## N replacing O near the interface of an amorphous Al2O3 layer on amorphous InGaZnO4, 2.5 Å from interface 1 on the amorphous InGaZnO4 side
HISS results
remark: one site in one model; a metastable level in HSE06; the same calculation in HSE06 missed its lab check
transition level above valence band of amorphous InGaZnO4 (0/-1): 2.34 eV

## oxygen vacancy near the a-SiO2/a-InGaZnO4 interface (model 2), a-InGaZnO4 side, 0.5 Å from interface 1, local coordination 1 In + 1 Si + 1 Zn
DFT-HSE06 results
remark: one site in one model; one charge is only metastable; the glass itself may hold the carrier; includes a wider rearrangement of the stack; not converged with the cell's size; a lower structure may be missing; this method missed its lab check
transition level above valence band of amorphous InGaZnO4 (+2/+1): 3.08 eV
transition level below conduction band of amorphous InGaZnO4 (+2/+1): -0.46 eV
transition level above valence band of amorphous SiO2 (+2/+1): 4.55 eV
transition level below conduction band of amorphous SiO2 (+2/+1): 2.92 eV
transition level above valence band of amorphous InGaZnO4 (+2/0): 2.80 eV
transition level below conduction band of amorphous InGaZnO4 (+2/0): -0.17 eV

## H_i near the a-HfO2/a-InGaZnO4 interface, d = 1.7 Å from interface 1 into a-HfO2, bonding: 1 O (q = +1), 1 O (q = -1)
DFT-r2SCAN results
remark: one site in one model; one charge is only metastable; the H stays a proton, with its electrons on the stack's own atoms; the same calculation in HSE06 missed its lab check
transition level above valence band of amorphous InGaZnO4 (+1/-1): 2.49 eV